PBEsol predicts that the hexagonal SnGe(0001) surface (space group No. 194) (21.2-Å-thick slab passivated with hydrogen) has a density of electronic states g(E) within roughly 0.2 eV on either side of the Fermi level of 0.027 states/eV per atom.
PBEsol predicts that the tetragonal Y5AuTe4(001) surface (space group No. 87) (d_slab = 12.1 Å) has a surface energy per unit area of 0.6 J m-2.
rev-vdW-DF2 gives the point defect Si_N (site 3 of 4) in monoclinic Sr2NbN3 (space group No. 15) (on 1 of 12 sublattice sites) (remark: doubtful: it includes the strain energy of another functional's geometry) an energy of substitution of 3.5 eV.
LDA predicts that the hexagonal Mg2RhSi(10-10) surface (space group No. 194) (d_slab = 3.6 Å) (remark: doubtful) has a density of electronic states g(E) within roughly 0.2 eV on either side of the Fermi level of 0.357 states/eV per atom.
HSE06 predicts that Se substituting for O (site 1 of 3) in Ba2Lu2O5 (space group Ima2) (1 in 20) has a unit cell dimension a of 16.94 Å, a unit-cell parameter b of 6.313 Å, a lattice parameter c of 6.202 Å, a mean distance between the dopant and its 2 nearest neighbours of 2.603 Å and a relative change in mean atomic volume of 3.150 %.
HISS gives the rhombohedral Ga3Al2P4Sb(11-20) surface (space group No. 160) (d_slab = 5.9 Å) a computed minimum vertical band gap of 0.924 eV.
MVS predicts that a thin film exposing the (100) face of YPd2Au8 (roughly 7 angstroms thick, using the ordered phase's crystallographic axes, outermost gold atoms replaced by silver) (remark: doubtful) has a density of electronic states g(E) within roughly 0.2 eV on either side of the Fermi level of 0.383 states/eV per atom.
r2SCAN predicts that the point defect Ca_Mg in cubic MgRh2 (space group No. 227) (on 1 of 8 sublattice sites) has a density of electronic states g(E) within roughly 0.4 eV on either side of the Fermi level of 0.889 states/eV per atom.
r2SCAN gives the point defect Sb_P (5-fold site) in tetragonal La2Ir4CuP3 (space group No. 115) (on 1 of 9 sublattice sites) a density of electronic states g(E) within roughly 0.4 eV on either side of the Fermi level of 0.395 states/eV per atom.
HSE06 gives monoclinic RbKScSbTe4 (space group No. 10) a computed bandgap of 1.7 eV.
r2SCAN gives trigonal CsGaBiH (space group No. 156) (remark: doubtful: two programs disagree under PBEsol) an average nearest-neighbor distance ⟨d_NN⟩ of 2.225 Å and an average distance from Ga to the nearest atom of 1.629 Å.
HSE06 gives the point defect Sb_Pb (site 3 of 5) in monoclinic Pb5SnS2Te4 (space group No. 6) (on 1 of 10 sublattice sites) a computed widest band gap in the vicinity of the Fermi level of 0.634 eV and a computed occupied-unoccupied gap of 0.000 eV.
HISS+SOC gives tetragonal CdSiN2 (space group No. 122) a computed minimum vertical band gap of 4.404 eV.
SCAN+rVV10 predicts that the point defect Se_N in rhombohedral Ti3InN (space group No. 166) (on 1 of 7 sublattice sites) (remark: doubtful: it includes the strain energy of another functional's geometry) has an energy of substitution of 3.8 eV.
r2SCAN predicts that the tetragonal Sr2HfSnO6(100) surface (space group No. 87) (d_slab = 5.7 Å) has a surface energy per unit area of 1.3 J m-2.
HSE03 predicts that the monoclinic ScInGa2N4(010) surface (space group No. 12) (d_slab = 6.3 Å) has a computed minimum vertical band gap of 0.943 eV.
r²SCAN+D3(BJ) gives a neutral B vacancy in CaB2SnO6 (space group R-3) (40-atom cell, from the pure elements) (remark: doubtful: it includes the strain energy of another functional's geometry) an E_form of 11.1 eV.
r²SCAN+D4 gives rhombohedral Ba4SSe3 (space group No. 166) a CBM effective mass of 0.42 m_e.
v2-sregTM predicts that tetragonal HfTaGe (space group No. 139) has a density of electronic states g(E) within roughly 0.4 eV on either side of the Fermi level of 0.452 states/eV per atom.
HSE06 predicts that the trigonal RbK5As2(11-20) surface (space group No. 156) (d_slab = 8.7 Å) has a computed minimum vertical band gap of 0.204 eV.
r2SCAN gives the point defect As_Te in monoclinic HfVS2Te2 (space group No. 10) (on 1 of 8 sublattice sites) a density of electronic states g(E) within roughly 0.4 eV on either side of the Fermi level of 0.461 states/eV per atom, a spin polarization near the Fermi level of 54.90 %, a total spin magnetic moment of the cell of 4.82 μ_B and a largest local spin magnetic moment μ_spin of 1.488 μ_B.
PBEsol gives a thin film exposing the (001) face of indium monoselenide (InSe) (around 9 angstroms thick, outermost indium swapped out for lead) an average nearest-neighbor distance ⟨d_NN⟩ of 2.840 Å, a geometric thickness (center to center of the outermost atoms) of 6.047 Å and a distance from a substituted site to the nearest host atom in the film of 2.916 Å.
MS2 predicts that Cu2Pd4AuSn (space group Amm2) (remark: doubtful: it includes the strain energy of another functional's geometry) has a ΔH_f of -0.3 eV per atom.
r2SCAN predicts that the point defect Sb_Si (site 2 of 2) in monoclinic silica (SiO2) (space group No. 9) (on 1 of 12 sublattice sites) has a total spin magnetic moment of the cell of 1 μ_B and a largest local spin magnetic moment μ_spin of 0.206 μ_B.